First-principles data

## 4H-SiC (space group P63mc), Cl on C's site next to P on Si's site, 4H polytype, charge -1, spin 1/2, on the hexagonal site of C and the quasi-cubic site of Si, about C1 symmetry, nucleus: Si with 4 C at 1.88 to 1.89 Å, 2.68 Å from the atom with the most spin
PBEsol on HSE06 geometries results
remark: the isotropic part lacks core polarization
A_iso(²⁹Si): -26.8 MHz
anisotropic ²⁹Si hyperfine constant b (A∥ = a + 2b): -1.60 MHz